Computed values

r²SCAN with semicore states predicts that an O atom (bonded to 1 In and 3 Zn at 2.00 to 2.14 Å) in amorphous InGaZnO4 with a low mass density of 5.53 g cm⁻³ (no defects, quench #1) (remark: such values missed their lab check; a learned potential made the glass) has an electric quadrupole coupling constant C_Q of the O-17 nucleus of 3.11 MHz.

r2SCAN predicts that an O atom (bonded to 1 In and 2 Ga; 3.32 Å from the defect) at an O vacancy (charge +2; the missing O was bonded to 3 Ga; nearest metals Ga at 1.8 Å, Ga at 2.1 Å, Ga at 2.3 Å, In at 2.8 Å and Ga at 3.3 Å) in amorphous In-Ga-Zn oxide (In:Ga:Zn = 1:4:1) (remark: such values missed their lab check; a learned potential made the glass; includes a lasting rearrangement of the glass) has an electric quadrupole coupling constant C_Q of the O-17 nucleus of 5.31 MHz and an EFG asymmetry parameter η of 0.64.

LAK on r²SCAN geometries predicts that an O atom (bonded to 4 In; 3.17 Å from the defect) at an O vacancy (charge +2; the missing O was bonded to 2 In, 1 Ga and 1 Zn; nearest metals Zn at 2.1 Å, In at 2.5 Å, In at 2.5 Å, Ga at 2.7 Å and In at 3.5 Å) in a-InGaZnO (In:Ga:Zn = 3:1:1) (remark: such values missed their lab check; a learned potential made the glass; includes a lasting rearrangement of the glass) has an electric quadrupole coupling constant C_Q of the O-17 nucleus of -2.12 MHz.

HSE06 on r²SCAN geometries gives an O atom (bonded to 1 In and 2 Zn; 3.13 Å from the defect) at interstitial H (charge -1; as H on metal; nearest metals Zn at 1.7 Å, Zn at 1.7 Å, Zn at 2.7 Å, In at 2.9 Å and Zn at 3.0 Å) in a-InGaZnO (In:Ga:Zn = 1:1:2) (remark: such values missed their lab check; a learned potential made the glass; usually not the lowest form at this charge) an electric quadrupole coupling constant C_Q of the O-17 nucleus of 5.15 MHz.

r2SCAN gives an O atom (bonded to 3 Ga; 2.90 Å from the defect) at an O vacancy (charge 0; the missing O was bonded to 4 Ga; nearest metals Ga at 1.4 Å, Ga at 2.0 Å, Ga at 2.1 Å, Ga at 2.2 Å and Ga at 3.4 Å) in amorphous form of Ga2O3 (remark: such values missed their lab check; a learned potential made the glass) an electric quadrupole coupling constant C_Q of the O-17 nucleus of 4.83 MHz and an EFG asymmetry parameter η of 0.56.

r2SCAN predicts that an O atom (bonded to 2 In and 2 Zn at 1.99 to 2.21 Å) in a-InGaZnO (In:Ga:Zn = 2:1:1) (no defects, quench #6) (remark: such values missed their lab check; a learned potential made the glass) has an electric quadrupole coupling constant C_Q of the O-17 nucleus of 4.54 MHz and an EFG asymmetry parameter η of 0.31.

r2SCAN predicts that an O atom (bonded to 2 Ga and 2 Zn at 1.87 to 2.09 Å) in amorphous Ga-Zn-O with Ga:Zn = 2:1 (no defects, quench #2) (remark: such values missed their lab check; a learned potential made the glass) has an electric quadrupole coupling constant C_Q of the O-17 nucleus of 3.49 MHz and an EFG asymmetry parameter η of 0.47.

r2SCAN gives an O atom (bonded to 1 In and 2 Zn; 3.56 Å from the defect) at an O vacancy (charge 0; the missing O was bonded to 2 In and 1 Ga; nearest metals Ga at 1.5 Å, In at 1.8 Å, Zn at 3.2 Å, In at 3.3 Å and Zn at 3.4 Å) in a-InGaZnO (In:Ga:Zn = 5:1:6) (remark: such values missed their lab check; a learned potential made the glass; includes a lasting rearrangement of the glass) an electric quadrupole coupling constant C_Q of the O-17 nucleus of 4.03 MHz and an EFG asymmetry parameter η of 0.20.

r2SCAN predicts that an O atom (bonded to 2 In, 1 Ga and 1 Zn; to 2 In and 1 Ga without the defect; 2.44 Å from the defect) at an O vacancy holding one H (charge -1; as H on metal; the missing O was bonded to 1 In and 2 Ga; nearest metals In at 1.6 Å, Ga at 1.7 Å, Ga at 2.0 Å, Zn at 3.4 Å and In at 3.8 Å) in a-InGaZnO (In:Ga:Zn = 1:2:1) (remark: such values missed their lab check; a learned potential made the glass; metals trap two of the electrons, and in HSE06 such forms are almost never as stable as charge +1) has an electric quadrupole coupling constant C_Q of the O-17 nucleus of 4.23 MHz and an EFG asymmetry parameter η of 0.77.

HSE06 on r²SCAN geometries gives an O atom (bonded to 3 In; 2.73 Å from the defect) at interstitial H (charge -1; as a hydroxyl; nearest metals Zn at 2.3 Å, In at 2.4 Å, In at 2.7 Å, In at 2.8 Å and In at 3.0 Å) in a-InGaZnO (In:Ga:Zn = 3:1:2) (remark: such values missed their lab check; a learned potential made the glass; metals trap two of the electrons, and in HSE06 such forms are almost never as stable as charge +1; includes a lasting rearrangement of the glass) an electric quadrupole coupling constant C_Q of the O-17 nucleus of 5.46 MHz.

r²SCAN with semicore states gives an O atom (bonded to 2 In and 1 Zn at 1.94 to 2.10 Å) in a-InGaZnO (In:Ga:Zn = 5:1:3) (no defects, quench #4) (remark: such values missed their lab check; a learned potential made the glass) an electric quadrupole coupling constant C_Q of the O-17 nucleus of 4.03 MHz.

r2SCAN gives an O atom (bonded to 1 Ga and 3 Zn; 2.67 Å from the defect) at an O vacancy (charge +2; the missing O was bonded to 1 Ga and 3 Zn; nearest metals Zn at 2.2 Å, Ga at 2.5 Å, Zn at 2.6 Å, Zn at 2.7 Å and Zn at 3.4 Å) in amorphous In-Ga-Zn oxide (In:Ga:Zn = 1:3:6) (remark: such values missed their lab check; a learned potential made the glass) an electric quadrupole coupling constant C_Q of the O-17 nucleus of 3.55 MHz and an EFG asymmetry parameter η of 0.66.

HSE06 on r²SCAN geometries predicts that an O atom (of a hydroxyl; neighbours Ga at 1.83 Å (which has 4 O), In at 2.16 Å (6 O); H at 1.004 Å; 1.0 Å from the defect) at interstitial H (charge +1; as a hydroxyl; nearest metals Ga at 2.3 Å, Ga at 2.5 Å, Ga at 2.6 Å, In at 2.7 Å and In at 3.5 Å) in amorphous In-Ga-Zn oxide (In:Ga:Zn = 2:2:1) (remark: such values missed their lab check; a learned potential made the glass; includes a lasting rearrangement of the glass) has an electric quadrupole coupling constant C_Q of the O-17 nucleus of 5.61 MHz and an EFG asymmetry parameter η of 0.59.

LAK on r²SCAN geometries gives an O atom (bonded to 1 In and 2 Ga; 2.96 Å from the defect) at an O vacancy holding one H (charge -1; as H on metal; the missing O was bonded to 1 In, 1 Ga and 1 Zn; nearest metals Ga at 1.9 Å, Zn at 1.9 Å, In at 2.2 Å, In at 3.5 Å and Ga at 3.5 Å) in a-InGaZnO (In:Ga:Zn = 2:1:2) (remark: such values missed their lab check; a learned potential made the glass; it may ionize in a larger cell; metals trap two of the electrons, and in HSE06 such forms are almost never as stable as charge +1) an electric quadrupole coupling constant C_Q of the O-17 nucleus of -3.27 MHz.

HSE06 on r²SCAN geometries predicts that an O atom (bonded to 2 In and 1 Ga; 3.05 Å from the defect) at an O vacancy holding one H (charge -1; as H on metal; the missing O was bonded to 2 In and 1 Ga; nearest metals In at 1.8 Å, In at 2.2 Å, Ga at 2.9 Å, Ga at 3.2 Å and Ga at 3.2 Å) in amorphous In-Ga-O with In:Ga = 2:1 (remark: such values missed their lab check; a learned potential made the glass; it may ionize in a larger cell; metals trap two of the electrons, and in HSE06 such forms are almost never as stable as charge +1) has an electric quadrupole coupling constant C_Q of the O-17 nucleus of 4.48 MHz.

LAK on r²SCAN geometries gives an O atom (bonded to 3 In and 1 Zn; 3.06 Å from the defect) at interstitial H (charge +1; as a hydroxyl; nearest metals Ga at 2.4 Å, In at 2.7 Å, Ga at 2.8 Å, In at 2.8 Å and In at 2.8 Å) in amorphous In-Ga-Zn oxide (In:Ga:Zn = 4:2:3) (remark: such values missed their lab check; a learned potential made the glass) an electric quadrupole coupling constant C_Q of the O-17 nucleus of 2.01 MHz.

HSE06 on r²SCAN geometries gives an O atom (bonded to 1 In and 2 Ga; 3.91 Å from the defect) at interstitial H (charge +1; as a hydroxyl; nearest metals Zn at 2.2 Å, Zn at 2.4 Å, Ga at 2.4 Å, Zn at 2.5 Å and Zn at 2.5 Å) in a-InGaZnO (In:Ga:Zn = 1:3:2) (remark: such values missed their lab check; a learned potential made the glass) an electric quadrupole coupling constant C_Q of the O-17 nucleus of 5.37 MHz.

LAK on r²SCAN geometries predicts that an O atom (of a hydroxyl; neighbours In at 2.19 Å (which has 7 O), In at 2.29 Å (4 O), In at 2.43 Å (5 O); H at 1.000 Å; 1.0 Å from the defect) at interstitial H (charge -1; as a hydroxyl; nearest metals In at 2.5 Å, Zn at 2.6 Å, In at 2.7 Å, In at 2.9 Å and In at 2.9 Å) in amorphous In-Zn-O with In:Zn = 2:1 (remark: such values missed their lab check; a learned potential made the glass; it may ionize in a larger cell; metals trap two of the electrons, and in HSE06 such forms are almost never as stable as charge +1; includes a lasting rearrangement of the glass) has an electric quadrupole coupling constant C_Q of the O-17 nucleus of -4.90 MHz and an EFG asymmetry parameter η of 0.23.